Calculated properties

Compound, Symmetry, System, Theory, Remark, Total magnetic moment per atom [Bohr magnetons per atom], measured
tetragonal Ba3IrO7(100) surface, "P4/mbm, no. 127", 11.6 Å slab, DFT-PBEsol, -, 0.09, -
rhombohedral Co2Ni3Pt2(11-20) surface, "R3m, no. 160", 5.2 Å slab, DFT-r2SCAN, -, 1.03, -
cubic CsI6MnRb, "F-43m, no. 216", -, WC, -, 0.34, -
monoclinic Fe2Ir5Ni2(110) surface, "C2/m, no. 12", 10.6 Å slab, DFT-PBEsol, not the ground state, 0.64, -
hexagonal Fe3RuTa2, "P63/mmc, no. 194", -, HSE12, -, 1.55, -
monoclinic CoIrMn2Ni5, "Cm, no. 8", -, LAK, -, 1.55, -
Al2GeMn, -, "(001)-oriented film, with a thickness of about 8 Å, orientation given in the ordered crystal's own axes", DFT-PBEsol, -, 0.06, -
orthorhombic Fe2GaMn(010) surface, "Immm, no. 71", 4.0 Å slab, PBEsol+SOC, -, 2.04, -
monoclinic Ag2CoCu3Ni6Sn4, "Cm, no. 8", -, DFT-PBEsol, -, 0.05, -
CrIrCo2, Cmcm, -, N12, -, 0.15, -
hexagonal AsCrRh, "P-62m, no. 189", -, DFT-r2SCAN, not the ground state, 1.30, -
FePt5, P-62m, "(10-10) surface, 8.2 Å film", DFT-r2SCAN, -, 0.95, -
tetragonal Mn2VZn, "P4/mmm, no. 123", -, EV93, doubtful, 0.74, -
tetragonal IrNi3, "P4/mmm, no. 123", -, DFT (LDA), -, 0.27, -
monoclinic MnSe4Sn, "C2/m, no. 12", "2D sheet, number of layers: 2", DFT-HSE06, -, 0.50, -
BaCa3Pd, -, "(10-10) film, about 14 Å thick (on the ordered crystal's own axes), with Eu for the outermost Ba", DFT-HSE06, -, 0.80, -
tetragonal Mn2Ta3W(101) surface, "P4/mmm, no. 123", 11.7 Å slab, DFT-HSE06, -, 0.36, -
rhombohedral Ni3Pd(11-20) surface, "R-3m, no. 166", 6.4 Å slab, vdW-DF2, -, 0.58, -
orthorhombic Al2O5V(001) surface, "Cmcm, no. 63", 4.8 Å slab, DFT-HSE06, -, 0.12, -
hexagonal CoNi, "P-6m2, no. 187", -, DFT-PBEsol, -, 1.19, "Co0.5Ni0.5 (alloy, fcc, Fm-3m): saturation moment per atom = 1.173 μB (298 K)"
Ti6WO12, R-3, -, DFT-r2SCAN, doubtful, 0.32, -
tetragonal MgMnSi(100) surface, "P4/nmm, no. 129", 3.8 Å slab, BEEF-vdW, -, 0.96, -
USiS, P4/nmm, -, DFT-HSE06, -, 0.69, -
cubic CoCuInSc(110) surface, "F-43m, no. 216", 6.6 Å slab, DFT-PBEsol, -, 0.00, -